We ran HSE06 on an O–O defect pair (O_N–O_N) in h-BN (at the measured lattice, charge -1, spin 1/2, about C1 symmetry, nucleus: B with 2 N at 1.45 to 1.48 Å and 1 B at 1.63 Å, 1.63 Å from the atom with the most spin) (remark: in a test radical the isotropic part was over 25% off the all-electron value) and found that its isotropic component of the boron-11 hyperfine interaction is 8.97 MHz and its ¹¹B anisotropic hyperfine constant b (A∥ = a + 2b) is 16.9 MHz.